DFT results

crystal, symmetry, system, experiment, theory, result
tetragonal NaCuInAlTe4, I-4, -, -, r2SCAN, electronic permittivity by r2SCAN 8.01
tetragonal Li2O(103) surface, I4_1/amd, -, -, r2SCAN, surface energy 0.82 J/m2
monoclinic ordered CdAs0.5P0.5, P2_1/c, -, -, r²SCAN+rVV10, energy of formation -0.13 eV/atom
tetragonal PdCu3Zn4, I4/mmm, -, -, r2SCAN, net moment 0.00 μB/atom
rhombohedral BaTiO3, -, -, BaTiO3 (P4mm): density = 6.02 g/cm³ (300 K), r2SCAN, density 5.94 g/cm³; energy above competing phases -41 meV/atom; cohesive energy 6.46 eV/atom
orthorhombic ZnGa2GeN4, Pmn2_1, "temperature: 300, grain: 20", -, "Boltzmann equation in PET-MAD, on a structure that the potential relaxed and DFT didn't", mean lattice thermal conductivity in grains of 20 nm at 300 K by the Boltzmann equation in a learned potential 10.13 W/(m K)
cubic HfOS, P2_13, temperature: 300, -, Boltzmann equation in r²SCAN, "mean lattice thermal conductivity at 300 K by the Boltzmann equation in r2SCAN 9.11 W/(m K); lattice thermal conductivity in r2SCAN at 300 K in the worst direction 9.10 W/(m K); ratio of the best direction's lattice thermal conductivity to the worst's at 300 K by the Boltzmann equation in r2SCAN 1.00; mean width of the phonons, as a share of their frequency, at 300 K by the Boltzmann equation in r2SCAN 0.76 %; share of the lattice thermal conductivity that is tunnelling between modes at 300 K by the Boltzmann equation in r2SCAN 1.29 %"
Sc11ZrO16, I4/mmm, -, -, r2SCAN, least plasma energy over polarisations 2.35 eV; ratio of the second-greatest to the greatest of the three principal plasma energies 1; share of sunlight that a flat surface absorbs 38 %; transmittance of daylight through a film 10 nm thick 90 %; plasmonic quality −ε1/ε2 at 633 nm 3.03; reflectance at 633 nm 74 %